{"compound": "H interstitial near the o-HfO2(100)/a-SiO2 interface", "system": "orthorhombic HfO2, 4.0 Å from interface 2, O CN = 1 at q = +1, Hf CN = 3 at q = -2", "method": "DFT-HSE06", "remark": "one site in one model; one charge is only metastable; its depth differs with its charge; this method missed its lab check", "trap level Et(-1/-2) referenced to EV of orthorhombic HfO2 [eV]": 6.18, "(-1/-2) charge transition level relative to the o-HfO2 CBM, measured downward [eV]": -0.15, "-1/-2 CTL referenced to the VBM of amorphous SiO2 [eV]": 6.58, "depth of the (-1/-2) defect level below the conduction band edge of amorphous SiO2 [eV]": 0.89}